{"compound": "RhAl₃", "space_group": "P4₂/mnm", "system": "neutral rhodium vacancy, 32-atom cell, Rh-rich", "method": "HSE", "remark": "doubtful: it includes the strain energy of another functional's geometry", "defect formation enthalpy ΔH_f [eV]": 3.48}
{"compound": "cubic double perovskite Sr₂AlNbO₆", "system": "beryllium dopant on an aluminum site, 1 in 4", "method": "GGA-PBEsol", "remark": "doubtful", "net μ_spin per cell [μ_B]": 0.144, "maximum site-projected spin moment [μ_B]": 0.012}
{"compound": "YNb₂B₆ (101̄0)", "space_group": "P6/mmm", "system": "9.4 Å film", "method": "HSE", "remark": "doubtful: it includes the strain energy of another functional's geometry", "surface energy σ [J m-2]": 3.96}
{"compound": "HfTi₅Ni₄Zn₂", "space_group": "I4/mmm", "method": "PET-OMat-S (machine-learned potential)", "Debye temperature from elastic constants [K]": 238.8}
{"compound": "Mg₄CuSe₅", "space_group": "Immm", "method": "HSE", "computed VBM–CBM gap [eV]": 0.00}
{"compound": "Cd₇Se₅Te₂", "space_group": "R3m", "system": "mercury dopant on a cadmium site (site 7 of 7), 1 in 21", "method": "MACE-MPA-0 (machine-learned potential)", "substitutional energy [eV]": 0.78}
{"compound": "Cu₂CdGeSTe₃ (010)", "space_group": "Cm", "system": "12.7 Å film", "method": "r²SCAN+D3(BJ)", "conduction band minimum below the vacuum level [eV]": 4.43}
{"compound": "Ca4Mg", "space_group": "I4/m", "system": "(001) surface, 10.0 Å film", "method": "LDA", "electronic density of states near the Fermi level (within about 0.2 eV) [states/eV per atom]": 1.226}